Calculated properties

MACE-MPA-0 (machine-learned potential) run on ErMoN₂ [#166] (remark: not the ground state) finished: formation enthalpy = -1.01 eV/atom
SCAN+rVV10 run on MgHgSe2 [C2/c] finished: formation enthalpy = -0.77 eV/atom
r²SCAN+D3(BJ) run on HfTaSnSe6 [P3m1] finished: formation enthalpy = -0.94 eV/atom
PET-MAD-S 1.6 (machine-learned potential) run on HfPd₂Cu [#123] finished: formation enthalpy = -0.57 eV/atom
PET-MAD-S 1.6 (machine-learned potential) run on Cd₃Zn₂S₂Te₃ [#44] finished: formation enthalpy = -0.67 eV/atom
PET-OMat-S (machine-learned potential) run on Pd₆AlSb [#38] finished: formation enthalpy = -0.53 eV/atom
MACE-MPA-0 (machine-learned potential) run on Pd₂Fe₃Co₂ [#44] finished: formation enthalpy = 0.04 eV/atom
RPA@r²SCAN run on Cr₃Cu [#65] finished: formation enthalpy = 0.14 eV/atom
r²SCAN+rVV10 run on ZrPt3Ge2Si2 [Pm] finished: formation enthalpy = -0.47 eV/atom
DFT (r2SCAN) run on ZrMnSb [#129] finished: formation enthalpy = -0.28 eV/atom
DFT (PBEsol) run on CsH₃Zn₂S₂O₁₀ [#12] finished: formation enthalpy = -1.53 eV/atom
DFT (PBEsol) run on Hf₂Co₇ [#12] finished: formation enthalpy = -0.26 eV/atom
hybrid DFT (HSE06) run on Ba6SnO8 [Fm-3m] finished: formation enthalpy = -2.47 eV/atom
DFT (PBEsol) run on NiAu8 [I4/mmm] finished: formation enthalpy = 0.03 eV/atom
vdW-DF-cx run on TiAu₃ [#59] finished: formation enthalpy = -0.37 eV/atom
hybrid DFT (HSE06) run on ZnIn3AsSe4 [P1], P1 order with 39% unlike pairs finished: formation enthalpy = -0.64 eV/atom